{"formula": "reactant complex of the gas-phase reaction Si(CH3)3(N(CH3)2) + Si(O)(OSiH3)2 → Si(CH3)3(OSi(OSiH3)2(N(CH3)2))", "case": "singlet; second reactant: a molecular model of a silanone, which is an Si=O; surface modeled: silica", "xc": "ωB97X-D3(BJ)", "molar entropy at 298 K and 1 bar referenced to the isolated reactants [J/(mol K)]": -224.0, "Hirshfeld charge of the first reactant fragment [e]": 0.44}
{"formula": "the reaction Al(CH3CH(CH2)CH3)2(acac)* → Al(CH3CH(CH2)CH3)2* + acac* on Al/Sc-terminated Al3Sc(111)", "case": "acac: acetylacetonate", "xc": "RPBE//rev-vdW-DF2", "remark": "DFT didn't follow the whole path", "energy of the activated complex relative to the reactant in the gas phase [eV]": 1.32}
{"formula": "bare Cu(111) surface", "case": "reaction [C5HF6O2]* + HfCp(NMe2)3 → NMe2* + [C5HF6O2]Hf(C5H5)(NMe2)2* (HfCp(NMe2)3 = (cyclopentadienyl)tris(dimethylamido)hafnium) at a full inhibitor layer of hexafluoroacetylacetone (enol) (bound by Hhfac → C5HO2F6* + ½ H2; 2.7 per nm²), 1.48 nm² supercell", "xc": "r²SCAN+rVV10", "remark": "not checked against measurements; from a constrained structure, not a true saddle", "apparent barrier (transition state vs. separated reactants) [eV]": 1.63, "energy barrier with respect to the adsorbed state [eV]": 2.31}
{"formula": "the gas-phase dissociation HOBr → BrO + H", "xc": "ωB97M-V//ωB97X-D3(BJ)", "remark": "not checked against measurements", "D_0 [eV]": 4.10}
{"formula": "bixbyite In2O3", "sg": "Ia-3", "case": "W on In's site, C2-symmetric In site, charge +3, no free-carrier scattering, 1e20 defects/cm³", "xc": "HSE06 (partly with r²SCAN force constants) + T-matrix and Boltzmann transport", "remark": "the same calculation in r2SCAN missed its lab check on dopants that give free carriers; the defect's scattering is probably a little low", "average inverse phonon lifetime due to defects at 0.5 THz [ns⁻¹]": 0.085, "average inverse phonon lifetime due to defects at 1 THz [ns⁻¹]": 1.3, "average inverse phonon lifetime due to defects at 1.5 THz [ns⁻¹]": 7.1, "average inverse phonon lifetime due to defects at 2 THz [ns⁻¹]": 33, "average inverse phonon lifetime due to defects at 3 THz [ns⁻¹]": 140, "average inverse phonon lifetime due to defects at 4 THz [ns⁻¹]": 130}
{"formula": "indium phosphide (InP)", "case": "substitutional gold impurity at the indium site", "xc": "DD-RSH-CAM", "remark": "spin-orbit coupling matters here, and is left out; may be too deep; less sure for a partly filled d or f shell", "(1−/0) acceptor level above the valence band [eV]": 0.52, "(1−/0) acceptor level below the conduction band [eV]": 0.93, "(2−/1−) double acceptor level above the valence band [eV]": 0.92, "(2−/1−) double acceptor level below the conduction band [eV]": 0.53}
{"formula": "ruthenium (Ru)", "sg": "P6₃/mmc", "case": "(10-15) facet, outer planes as cut: Ru/Ru/Ru/Ru at depths of 0.0/0.7/0.8/1.5 Å", "expt.": "Ru (hcp, P63/mmc): work function = 4.71 eV (298 K)", "xc": "r²SCAN+rVV10//rev-vdW-DF2", "remark": "not checked against measurements", "E_vac − E_F [eV]": 4.7}
{"formula": "amorphous SiO2 with 4.1 OH per nm²", "case": "reaction O-H* + Hf(NMe2)4 → O-Hf(NMe2)3* + HNMe2 (Hf(NMe2)4 = tetrakis(dimethylamido)hafnium) at a full inhibitor layer of bis(dimethylamino)dimethylsilane (bound by SiMe2(NMe2)2 + H* → SiC4H12N* + C2H7N; 2.1 per nm²), less one molecule per cell,, 1.45 nm² cell", "xc": "HSE06-D3(BJ)//r²SCAN+rVV10", "remark": "not checked against measurements; from a constrained structure, not a true saddle; one patch of a glass that a learned potential made; the reference layer relaxed to a lower form; the slab has a lower form", "apparent barrier (transition state vs. separated reactants) [eV]": -0.67, "energy barrier with respect to the adsorbed state [eV]": 0.24}
{"formula": "hydrogenated amorphous silicon carbide (SiC:H) with 42% H (modelled as Si40C44H60)", "case": "one Ne atom, at one cell's lowest site, centred 2.93 Å from the nearest atom of the undisturbed glass, closest contact Ne to H 2.93 Å, at rest", "xc": "r²SCAN+rVV10", "remark": "the glass is a bond-switching model", "atoms-in-molecules (AIM) charge on neon [e]": -0.02, "maximum atomic displacement of the glass [angstrom]": 0.01, "deformation energy of the glass [eV]": 0.00}
{"formula": "free-standing (112) slab of tetragonal (P42/nmc) ZrO₂ with 8 cation layers", "case": "top and bottom surfaces each with 1 HF added per 37 Å², Miller indices of the 3.6 × 3.6 × 5.2 Å cell", "xc": "r²SCAN on r²SCAN+rVV10 geometries", "remark": "not checked against measurements", "energy of the uncleaved crystal above the bulk monoclinic phase (space group P21/c) [meV per cation]": 79.8}
{"formula": "aqueous [In(C₃H₂O₄)(H₂O)₄]⁺ ion", "case": "octahedral, singlet, ligand bound by 2 carboxyl O; ligand, in any protonation state: malonate", "xc": "B3LYP-D4/C-PCM with no outer waters", "In–O_carboxyl bond distance [angstrom]": 2.121, "d_min(In–OH2) [angstrom]": 2.217, "In–H2O bond length (max) [angstrom]": 2.238}
{"formula": "the gas-phase reaction Al(CH3CH(CH2)CH3)3 → Al(CH3CH(CH2)CH3)2(CH3) + CH3CHCH2", "xc": "RPBE//PBE0-D3(BJ)", "remark": "the same calculation in ωB97M-V missed its lab check on main-group barriers", "ΔH‡ at 298 K for one step [kJ mol⁻¹]": 136.8}
{"formula": "LiPtAl₂", "sg": "Fm-3m", "case": "r²SCAN geometry", "xc": "LAK + Boltzmann transport with a constant mean free path", "remark": "the same calculation in r2SCAN missed its lab check", "single-band carrier concentration at 295 K from the absolute value of the mean R_H [×10²² cm⁻³]": 2.66, "μ_H/λ at 295 K (mean free path λ in nm) [cm² V⁻¹ s⁻¹]": 2.18}
{"formula": "GaN(10-10) (clean surface)", "case": "surface Ga atom (bonded to 3 N, and to N of the adsorbate; level with the adsorbate-free surface's top heavy atom; Ga-N 1.92 to 1.95 Å, Ga-adsorbate N 2.02 Å; one of 2 alike) beside the adsorbed product of the step Hf(NMe2)4 → Hf(NMe2)3* + NMe2*, adsorbed at an areal density of 1.01/nm²", "xc": "r²SCAN ΔSCF on r²SCAN+rVV10 geometries", "remark": "its lab check passed, but had no case like this; its calibration, in a metal, may not carry over; the product may have lower forms", "Ga 2p3/2 BE (vs. E_vac of the adsorbate-free surface, one-point calibration to experiment) [eV]": 1122.08}
{"formula": "SiI₃N(C(CH₃)(NCH₃))(CH₃)* → Me-amd* + SiI₃* on the Ni/Si-terminated NiSi(111) surface", "case": "Me-amd: N,N'-dimethylacetamidinate", "xc": "r²SCAN+rVV10//rev-vdW-DF2", "remark": "not checked against measurements; a lower, chelated state may have been missed", "reaction energy with each species adsorbed separately [eV]": -2.08}
{"formula": "F on O's site in amorphous In-Zn oxide (In:Zn = 1:5)", "case": "at an O site originally bonded to Zn at 1.95 Å, Zn at 1.96 Å, Zn at 1.96 Å, Zn at 2.01 Å, Fermi level at the conduction band minimum, against ½F2 and ½O2", "xc": "HSE06 (relaxed in HSE06)", "remark": "a learned potential made the glass; not checked against measurements; one site in one model", "defect formation energy E^f[X^q] for q = +1 [eV]": -0.81}
{"formula": "beta-gallium oxide", "case": "interstitial iron diffusion, path: the lowest for long-range travel along one line, charge +2", "xc": "HSE06", "remark": "not checked against measurements", "diffusion energy barrier [eV]": 0.16}
{"formula": "SiOₓ (amorphous, x = 1.5, cell formula Si₄₄O₆₆)", "case": "reaction Si-Si + NH3 → Si-NH2 + H-Si of one molecule with one Si-Si bond, averaged over 3 representative bonds", "xc": "r²SCAN on r²SCAN+rVV10 geometries", "remark": "the same calculation in r2SCAN+rVV10 missed its lab check on reaction energies; the glass is a bond-switching model; many such bonds gave no path", "energy of reaction from the separated gas molecule and glass, negative when energetically favored [eV]": 0.68}
{"formula": "dissociative electron attachment to gas-phase CFCl₃ yielding Cl⁻ and CFCl₂", "xc": "ωB97M-V//ωB97X-D3(BJ)", "remark": "not checked against measurements", "thermochemical onset at 0 K [eV]": -0.35}
{"formula": "Lu-substituted wurtzite Ga₀.₇₅Sc₀.₂₅N (8.33% cation-site substitution)", "case": "zero external stress, single Ga₃₂Sc₁₂Lu₄N₄₈ SQS cell, lowest-lying free (unconstrained) switching path found, 48-f.u. cell", "xc": "LDA", "remark": "not checked against measurements", "ferroelectric switching energy barrier [meV per formula unit]": 80.9}
{"formula": "the reaction cyclo[CCH2CH2CHCHCH2CH2CH]* → cyclo[CCH2CH2CHCHCHCH2CH]* + H* on Rh(211)", "xc": "optB88-vdW//rev-vdW-DF2", "remark": "not checked against measurements", "reaction energy with each species adsorbed separately [eV]": -0.29}
{"formula": "the gas-phase oxidative addition RhCl(PF3) + SiH4 → RhH(SiH3)Cl(PF3)", "xc": "ωB97X-D3(BJ)", "Hirshfeld atomic charge q(Rh) in the product [e]": 0.21}
{"formula": "monoclinic hafnium oxide", "case": "carbon-zirconium pair (C_O–Zr_Hf), charge -2, on the O site with 4 Hf at 2.14 to 2.25 Å, atom: C with 1 Zr at 2.10 Å, 3 Hf at 2.10 to 2.16 Å and 3 O at 2.64 to 2.73 Å, part of the defect", "xc": "HSE06 ΔSCF on r²SCAN geometries", "remark": "such values missed their lab check", "C 1s XPS chemical shift vs. interstitial C (q = +4) [eV]": -12.48}
{"formula": "clean amorphous Al₂O₃ surface", "case": "reaction Al* + TiCl4(g) → [1 Ti in Al's place, with 1 Cl adsorbed]* + AlCl3(g) at a top Al atom (originally bonded to 3 O), 1.11 nm² surface cell", "xc": "ωB97M-V//r²SCAN+rVV10", "remark": "not checked against measurements; one patch of a glass that a learned potential made", "reaction energy of the conversion [eV]": -0.77}
{"formula": "polar orthorhombic (Pca21) ZrO₂ with Te on 6.25% of the cation sites", "case": "no applied stress, one quasirandom Zr₃₀Te₂O₆₄ supercell, single-domain homogeneous reversal, Pbcm-mediated, O crossing from one side of the cation planes to the other", "xc": "HSE06 on r²SCAN+rVV10 geometries", "remark": "not checked against measurements", "ferroelectric switching energy barrier [meV per formula unit]": 173.5}
{"formula": "amorphous In-Ga-Zn oxide (In:Ga:Zn = 2:2:1)", "case": "O atom (neighbours In at 2.09 Å (which has 6 O), In at 2.14 Å (6 O), In at 2.15 Å (5 O), Zn at 2.15 Å (5 O)), defect-free, quenched sample 2, 1 eV broadening, energy scale calibrated to ZnO's measured peak", "xc": "LAK with a full core hole on r²SCAN geometries", "remark": "not checked against measurements; a learned potential made the glass", "maximum cross-section σ_max of the 1st of 2 O K-edge absorption peaks [Mb]": 1.17, "O K-edge absorption cross section at the 2nd of 2 peaks [Mb]": 0.81}
{"formula": "MoS₂ monolayer on a polar CuInP₂Se₆ monolayer", "case": "2×2 on 1×1 cells, the polar layer strained to fit", "xc": "r²SCAN+rVV10", "remark": "not checked against measurements", "biaxial lattice strain on CuInP₂Se₆ [%]": -1.14, "magnitude of the electrostatic potential step across a lone CuInP2Se6 layer on this lattice [V]": 0.375, "biaxial lattice strain on MoS₂ [%]": 0.00}
{"formula": "gas-phase reaction GeMe3(NEt2) → GeMe3 + NEt2", "xc": "PBE0-D3(BJ)", "Ge-N internuclear distance to the outgoing ligand in the undissociated reactant [angstrom]": 1.843, "sum of Wiberg-Mayer bond orders to the leaving ligand": 0.84, "reciprocal of the compliance constant of the bond that breaks [N/m]": 310, "net charge on the dissociating ligand in the undissociated reactant from Bader analysis [e]": -0.57, "vertical electronic dissociation energy (unrelaxed fragments) [kJ mol⁻¹]": 324}
{"formula": "reaction [MgF(OH)(H₂O)₄] (distorted octahedral, S = 0) → [MgF(OH)(H₂O)₃] (trigonal bipyramidal, S = 0) in water", "case": "water in the balanced reaction taken as liquid", "xc": "LC-ωPBE-D3(BJ)/SMD//B3LYP-D4 with no outer waters", "remark": "not checked against measurements", "standard Gibbs energy change (ΔG°, 25 °C) [kJ mol⁻¹]": -10.0}
{"formula": "Zr + Mo system (two neutral atoms in free space)", "case": "lowest of the calculated electronic states", "xc": "scalar-relativistic r²SCAN", "energy of the highest occupied orbital at an internuclear distance of 0.3 Å [eV]": -1.29, "energy of the highest occupied orbital at an internuclear distance of 0.35 Å [eV]": -2.91, "energy of the highest occupied orbital at an internuclear distance of 0.4 Å [eV]": -1.28, "energy of the highest occupied orbital at an internuclear distance of 0.45 Å [eV]": -3.10, "energy of the highest occupied orbital at an internuclear distance of 0.5 Å [eV]": -3.26, "energy of the highest occupied orbital at an internuclear distance of 0.6 Å [eV]": -3.32}
{"formula": "As + Cs system (two neutral atoms in free space)", "case": "lowest electronic state found, classical scattering, repulsive part of the potential, vs. center-of-mass energy", "xc": "scalar-relativistic CCSD(T)", "remark": "not checked against measurements", "momentum-transfer cross section at 100 eV [Å²]": 5.28, "momentum-transfer cross section at 300 eV [Å²]": 3.22}
{"formula": "non-crystalline In–Ga–Zn oxide with [In]:[Ga]:[Zn] = 5:1:3", "case": "In atom (bonded to 5 O; to 6 O without the defect; 2.62 Å from the defect) at an O vacancy (charge 0; the missing O was bonded to 2 In and 2 Zn; nearest metals In at 1.4 Å, Zn at 1.8 Å, Zn at 2.6 Å, In at 2.6 Å and Zn at 3.1 Å)", "xc": "HSE06 on r²SCAN geometries", "remark": "such values missed their lab check, which had only other elements; a learned potential made the glass", "¹¹⁵In NMR quadrupolar coupling parameter C_Q [MHz]": 182}